Crystal & Space group & System & Method & Mean nearest-neighbour distance [Å] & Shortest I–neighbor distance in the first coordination shell [Å] & Longest I bond length in the first coordination shell [Å] \\
\hline
In2SbI & P6_3mc & +2% biaxial strain in the (0001) plane, other dimensions held & PBE+D3(BJ) & 2.960 & 3.167 & 3.167 \\